InNbO<sub>3</sub> in #148, gap: HSE06, wavelength: 589, thickness: 500
functional: DFT (r2SCAN)
calculated Kane energy E<sub>P</sub> of the lowest direct interband transition: 0.00 eV

Ti2Si in I4/mcm, (001) surface
functional: DFT-PBEsol
E<sub>surf</sub>: 2.5 J m-2

ScIn23Al8P32 in P-42m
functional: r2SCANh
magnetic moment: 0.0 μB/atom

K<sub>2</sub>ZnSnTe<sub>4</sub>(211) slab in #121
functional: r2SCAN+rVV10
E<sub>surf</sub>: 0.4 J m-2

CdZn<sub>11</sub>Mo<sub>12</sub>O<sub>48</sub> in #5
functional: r2SCANh
calculated VBM–CBM gap: 3.4 eV

Ti<sub>3</sub>Ru<sub>4</sub>Si in #123
functional: DFT (r2SCAN)
V/N: 14 Å3/atom

ZrVO<sub>4</sub>(11-1) slab in #13
functional: DFT (r2SCAN)
E<sub>surf</sub>: 1.0 J m-2

In<sub>3</sub>Mo<sub>15</sub>Se<sub>19</sub> in #11
functional: DFT (r2SCAN)
modulus of rigidity (G): 20 GPa
Young's modulus: 51 GPa

YMnIr(101) slab in #74
functional: DFT (r2SCAN)
remark: perhaps lowered by a distortion
E<sub>surf</sub>: 1.6 J m-2

Pd4Cu5 in I4/mmm
functional: DFT (r2SCAN)
calculated VBM–CBM gap: 0.0 eV

ScTi<sub>3</sub>N<sub>4</sub>(201) slab in #65
functional: DFT (r2SCAN)
work function φ: 2.5 eV

Ta<sub>3</sub>Mo<sub>4</sub> in #139
functional: DFT (r2SCAN)
elongation ratio of the Wulff shape: 1
flatness of the Wulff polyhedron: 1
weighted surface energy of the Wulff shape: 3.08 J m-2
nanoparticle formation energy (size 5 nm): 0.199 eV/atom
Wulff crystal sphericity: 0.96

ScVB<sub>4</sub> in #191
functional: DFT-PBEsol
density: 4.47 g/cc
energy above the lowest-energy combination of other phases: -36 meV atom⁻¹
N(E<sub>F</sub>): 0.21 per eV per atom

double perovskite Sr<sub>2</sub>CuIrO<sub>6</sub>
functional: r2SCAN+U
ΔE<sub>f</sub>: -1.9 eV/atom

Ti<sub>3</sub>GaO in #63
functional: DFT (r2SCAN)
ΔE<sub>f</sub>: -1.5 eV/atom

Pd16SnSi15 in Cm
functional: DFT (r2SCAN)
modulus of rigidity (G): 59 GPa
Young's modulus: 158 GPa

Cs<sub>3</sub>YTe<sub>3</sub> in #12
functional: DFT (r2SCAN)
ΔE<sub>f</sub>: -1.5 eV/atom

CaIn2P2 in P63/mmc, (10-10) surface
functional: r2SCAN+rVV10
E<sub>surf</sub>: 0.9 J m-2

one-dimensional long-period superstructure PdCu<sub>3</sub>(117) slab in #123
functional: the study of adsorption in HSE06 (starting from r2SCAN's structures)
HSE06 adsorption energy of H: -0.44 eV
CO adsorption energy (HSE06): -1.219 eV
HSE06 adsorption energy of H relative to that of CO: 0.78 eV

DyCd<sub>4</sub> in #74
functional: DFT (r2SCAN)
remark: 4f levels left out
calculated VBM–CBM gap: 0.0 eV

ScMnSi in #189
functional: DFT (r2SCAN)
V/N: 16 Å3/atom

spinel CdCr<sub>2</sub>O<sub>4</sub> in #227
functional: r2SCAN+U
modulus of rigidity (G): 60 GPa
Young's modulus: 162 GPa

gamma-Ti<sub>3</sub>O<sub>5</sub>(11-2) slab
functional: r2SCAN+rVV10
remark: perhaps lowered by a distortion
E<sub>surf</sub>: 1.4 J m-2

Cs<sub>2</sub>SnO<sub>3</sub> in #63
functional: hybrid DFT (HSE06)
calculated VBM–CBM gap: 4.2 eV